Simulation summary

formula	system	method	remark	result
low-density a-InGaZnO₄ (ρ = 4.75 g/cm³)	In atom (bonded to 4 O; 3.34 Å from the defect) at an O vacancy holding one H (charge +1; as H on metal; the missing O was bonded to 1 In, 1 Ga and 2 Zn; nearest metals Zn at 1.7 Å, Zn at 1.9 Å, Ga at 2.2 Å, In at 2.5 Å and Zn at 3.1 Å)	DFT-r2SCAN	such values missed their lab check, which had only other elements; a learned potential made the glass	C_Q(¹¹⁵In) -399 MHz; quadrupole asymmetry parameter η 0.52
amorphous In-Ga-Zn oxide (In:Ga:Zn = 2:1:1)	In atom (bonded to 6 O; 3.48 Å from the defect) at interstitial H (charge -1; as H on metal; nearest metals Zn at 1.7 Å, In at 2.0 Å, Ga at 2.7 Å, In at 3.2 Å and In at 3.3 Å)	HSE06 on r2SCAN geometries	such values missed their lab check, which had only other elements; a learned potential made the glass; usually not the lowest form at this charge	C_Q(¹¹⁵In) 108 MHz